Q: What does ωB97X-D3(BJ) give for gaseous OsF5 (name: osmium pentafluoride)?
A: The shortest Os–F bond length (central atom to ligand) is 1.810 Å, the longest Os(center)–F(ligand) distance is 1.858 Å, the narrowest F–Os–F angle is 89 deg and the widest F–Os–F angle is 165 deg.